{"formula": "Ca2H3AsO6", "sg": "P-62m", "xc": "r²SCAN+D3(BJ)-ATM", "formation energy per atom [eV per atom]": -1.8}
{"formula": "Ti4Nb2CN", "sg": "P-3m1", "xc": "r²SCAN+rVV10", "remark": "doubtful: it includes the strain energy of another functional's geometry", "formation energy per atom [eV per atom]": -0.8}
{"formula": "Sn7ZnSe8", "sg": "Cm", "xc": "rev-vdW-DF2", "formation energy per atom [eV per atom]": -0.4}
{"formula": "Nb3WS8", "sg": "Imm2", "xc": "LDA", "remark": "doubtful: it includes the strain energy of another functional's geometry", "formation energy per atom [eV per atom]": -1.2}
{"formula": "WMoO6", "sg": "P2_1/m", "case": "ordered, space group P21/m, 33% unlike pairs", "xc": "LDA", "remark": "doubtful: it includes the strain energy of another functional's geometry", "formation energy per atom [eV per atom]": -2.3}
{"formula": "GeSi5", "sg": "P3m1", "xc": "PBE", "formation energy per atom [eV per atom]": 0.0}
{"formula": "Ge2N2O", "sg": "Cmc2_1", "xc": "LDA", "remark": "doubtful: it includes the strain energy of another functional's geometry", "formation energy per atom [eV per atom]": -0.8}
{"formula": "TaSiC2", "sg": "P6_3mc", "xc": "r²SCAN", "remark": "doubtful: it includes the strain energy of another functional's geometry", "formation energy per atom [eV per atom]": 0.0}
{"formula": "CoCuAl", "sg": "I4mm", "xc": "PET-OMat-S (machine-learned potential)", "formation energy per atom [eV per atom]": -0.2}
{"formula": "MgZr2N3Br", "sg": "P4/mmm", "xc": "PET-OMAD-S (machine-learned potential)", "formation energy per atom [eV per atom]": -1.5}
{"formula": "Mg2CdGe3O6", "sg": "Cm", "xc": "PBEsol", "formation energy per atom [eV per atom]": -1.6}
{"formula": "Zn4AsI5", "sg": "I4/mmm", "xc": "PBE+D3(BJ)", "formation energy per atom [eV per atom]": -0.4}